{"compound": "LuGa2AlSe6", "space_group": "R3", "method": "DFT-PBE", "crystal density [g cm⁻³]": 5.769, "mean NN distance [Å]": 2.567, "a-axis length [Å]": 6.697, "unit-cell parameter c [Å]": 18.12, "mean first-shell distance ⟨R⟩ for the Se site [Å]": 2.663}
{"compound": "HfGe", "space_group": "Cmcm", "method": "DFT-PBE", "crystal density [g cm⁻³]": 9.947, "mean NN distance [Å]": 2.759, "a-axis length [Å]": 3.816, "unit-cell edge length b [Å]": 6.602, "unit-cell parameter c [Å]": 6.657, "average nearest-neighbor distance at the 10-coordinate Hf site [Å]": 3.084}
{"compound": "ordered Sn0.5Ge0.5Se", "space_group": "Cm", "method": "DFT-PBE", "crystal density [g cm⁻³]": 5.597, "mean NN distance [Å]": 2.740, "a-axis length [Å]": 7.421, "unit-cell edge length b [Å]": 4.121, "unit-cell parameter c [Å]": 7.158, "angle β between the conventional lattice vectors a and c [°]": 108.8}
{"compound": "TlGaAlP3", "space_group": "Imm2", "method": "DFT-PBE", "crystal density [g cm⁻³]": 4.720, "mean NN distance [Å]": 2.432, "a-axis length [Å]": 4.010, "unit-cell edge length b [Å]": 4.019, "unit-cell parameter c [Å]": 17.20, "average nearest-neighbor distance at the 4-coordinate Tl site [Å]": 2.598}